freestanding ZrO2 membrane with (111) faces and 5 cation layers, derived from the cubic Fm-3m polymorph, O → NH substitution, 2 per 45 Å² on each side; r²SCAN+rVV10 (remark: not checked against measurements; the film left that phase as it relaxed, and what it became depends on the search); mean cation Bader charge in cation layer 1 (counted from the surface, mean of both faces): 2.63 e; mean cation Bader charge in cation layer 2 (counted from the surface, mean of both faces): 2.70 e; mean cation Bader charge in cation layer 3 (counted from the surface, mean of both faces): 2.69 e
freestanding corundum-type Al2O3 (α phase, R-3c) nanosheet with (10-10) faces and a thickness of 12 cation layers, hkl in the 4.8 × 4.8 × 13.0 Å cell setting, O → 2 F substitution at a coverage of 2 per 62 Å² on each surface; r²SCAN+rVV10 (remark: not checked against measurements); mean cation Bader charge in cation layer 1 (counted from the surface, mean of both faces): 2.51 e; mean cation Bader charge in cation layer 2 (counted from the surface, mean of both faces): 2.52 e; mean cation Bader charge in cation layer 3 (counted from the surface, mean of both faces): 2.52 e; mean cation Bader charge in cation layer 4 (counted from the surface, mean of both faces): 2.52 e; mean cation Bader charge in cation layer 5 (counted from the surface, mean of both faces): 2.52 e; mean cation Bader charge in cation layer 6 (counted from the surface, mean of both faces): 2.52 e